Simulation summary

SiO2/Si(001) graded interface with Ga substituted for Si (2D concentration of 1.69×10¹⁴ atoms per cm²) was studied in DFT (r2SCAN) (remark: an idealized interface; this method failed its lab check), where its ΔE_seg (bulk Si → interface) equals -0.09 eV.
Fm-3m Cs2SnCl6(100) on P4/nmm SnO(001) was studied in r²SCAN+rVV10, where its W_sep equals 0.15 J m⁻², its minimum interfacial distance equals 3.85 angstrom and its interface dipole equals -0.49 eV.
Within r²SCAN with HSE06 band edges, Si(100) contacted by Zr2Si, with interfacial W (remark: this method failed its lab check) is found to have an n-type Schottky barrier of 0.29 eV and a p-type Schottky barrier of 0.83 eV.
Within r²SCAN+rVV10, P63/mmc CrSb(0001) on R-3m UO2F2(0001) (remark: this method failed a lab check: work of separation) is found to have a W_sep of 1.74 J m⁻².
InGaAs2(110) contacted by RhTe was studied in DFT (r2SCAN), where its interface energy equals 0.41 J m⁻².
Within r²SCAN+rVV10, cubic ScSe(100) on an orthorhombic Gd3NbO7(010) substrate is found to have a minimum interfacial distance of 1.93 angstrom and an interface dipole of -0.03 eV.
Si0.5Ge0.5 on (111) Si with Se substitution for either Ge or Si at the interface (2D concentration of 1.95×10¹⁴ atoms per cm²) was studied in hybrid DFT (HSE06) (remark: the alloy is an ordered stand-in), where its ΔE_seg (bulk Si → interface) equals 0.00 eV, its interfacial segregation energy relative to bulk Si0.5Ge0.5 equals 0.00 eV and its partitioning energy (bulk Si0.5Ge0.5 minus bulk Si) equals 0.01 eV.
cubic LaSe(100) on an orthorhombic perovskite BaTiO3(100) substrate was studied in r²SCAN+rVV10, where its minimum interfacial distance equals 2.45 angstrom and its interface dipole equals -1.90 eV.
phosphorus replacing germanium or silicon at the interface of Si0.5Ge0.5 grown on (001)-oriented germanium (2D concentration of 1.55×10¹⁴ atoms per cm²) was studied in hybrid DFT (HSE06) (remark: the alloy is an ordered stand-in), where its substitutional impurity energy in the bulk of the germanium, referenced to the principal interfacial site equals 0.21 eV, its E(Si site, 2nd Si0.5Ge0.5 atomic layer) − E(main interface site) equals 0.07 eV, its E(Ge site, 2nd Si0.5Ge0.5 atomic layer) − E(main interface site) equals 0.00 eV and its site energy when replacing germanium in the interior of Si0.5Ge0.5, with the main interface site taken as zero equals -0.06 eV.
Ag alloyed with Ge (T = 700 K) was studied in DFT (r2SCAN), where its grain boundary segregation free energy equals -0.227 eV, its GB segregation energy at the energetically preferred site equals -0.431 eV and its solute misfit volume equals 0.090 Å3.
W3Ru on amorphous SiO2 was studied in r²SCAN with HSE06 band edges (remark: a learned potential made the glass; doubtful), where its p-type Schottky barrier equals 4.987 eV.
Within r²SCAN with HSE06 band edges, Al2O3 with an AlW overlayer (remark: a learned potential made the glass; doubtful) is found to have a p-type Schottky barrier of 4.643 eV.
YAu on c-BN(001) was studied in r²SCAN with HSE06 band edges (remark: this method failed its lab check), where its n-type Schottky barrier equals 3.20 eV and its p-type Schottky barrier equals 2.58 eV.
two-layer TaNi2S3 was studied in r²SCAN+rVV10, where its out-of-plane interlayer stiffness equals 69.1 GPa/nm, its interlayer shear stiffness equals 16.8 GPa/nm and its vertical gap between the layers' outermost atomic centres equals 2.694 angstrom.
Within r²SCAN with HSE06 band edges, ZrO2 with a largely disordered PbTi overlayer (remark: a learned potential made the glass; doubtful) is found to have a p-type Schottky barrier of 4.096 eV.
CuPd(110) on B-ended W2B(001) (CuAl2 structure) was studied in r²SCAN+rVV10, where its W_sep equals 3.76 J m⁻², its adhesion work (no more than twice the surface energy of the metal) equals 3.76 J m⁻², its θc equals 22 deg and its interfacial spacing d equals 1.59 angstrom.